Crystal	Symmetry	Case	Functional	Remark	max. atomic spin moment ms [μ_B]
Ti₅Zn₄Al	P4/mmm	-	DFT (PBEsol)	doubtful	0.179
ZrTe	-	neutral zirconium-on-tellurium antisite defect (Zr_Te) in a sheet, 36-atom cell	HSE06 hybrid DFT	-	0.223
AgCo₂NiF₈	-	thin (010)-oriented layer, about 10 Å thick (on the ordered crystal's own axes), with Br for the outermost F	HISS	-	2.847
SrCuMnTe₃(0 1 0) slab	P2₁/m	4.1 Å film	r²SCAN+rVV10	-	4.274
NiC4N2H8O4	C2/m	sheet, 1 layer	DFT (PBEsol)	-	1.570
Fr₃FeF₆	Fm3̄m	-	sX-LDA	-	4.595
Ca₂CrNbO₆	P2₁/c	-	DFT (PBEsol)	not the ground state	2.375
LiTl₂TiCl₆	-	thin (101̄0)-oriented layer, about 12 Å thick (on the ordered crystal's own axes), with F for the outermost Cl	r2SCAN meta-GGA	doubtful: the result may have an error that comes from the set-up or the analysis	0.708
CaCrF₅	C2/m	-	DFT (PBEsol)	-	2.673
half-Heusler GdNiSb	-	-	vdW-DF2	-	6.770
NaTl₃Cu₄Te₂O₁₂	C2/m	silver-on-copper substitution (Ag_Cu), 1 in 8	r2SCAN meta-GGA	not the ground state	0.658
Sr₂CoReO₆(0 1 0) slab	P2₁/c	11.0 Å film	r²SCAN+rVV10	not the ground state; doubtful	2.491
CsReF₆(112̄0) slab	R3̄	8.0 Å film	DFT (PBEsol)	-	1.046
MgV2HfO6	R3	-	optB88-vdW	-	1.855
Y₄FeGa₁₂	Im3̄m	-	GAM	-	2.259
Eu₂RuH₆(1 1 0) slab	Fm3̄m	5.2 Å film	r2SCAN meta-GGA	-	6.557